According to transition-state theory on r2SCAN+rVV10, the reaction C(CH3)3* → H* + CH2C(CH3)2(g) (β-hydride elimination; the group's β H atom goes to the Ga atom that bore the alkyl) at a threefold atom at the trench's edge and the dimer atom that it bears (Ga-C(CH3)3 and bare As) on otherwise bare β2(2×4)-reconstructed GaAs(001) surface (in-plane supercell area 2.55 nm²) (remark: not checked against measurements) has a log10 of the rate constant of crossing the barrier in s⁻¹ (400 °C) of 4.8, a log10 of the rate constant of crossing the barrier in s⁻¹ (550 °C) of 6.6 and a log10 of the rate constant of crossing the barrier in s⁻¹ (700 °C) of 7.8.